DFT results

KBa2BiO in P4/mmm, #123 | DFT-r2SCAN | volume 31.5 A^3/atom
Nb2Ta in C2/m, #12, uniaxial [100] strain of +0.5% | MS1 | volume 17.7 A^3/atom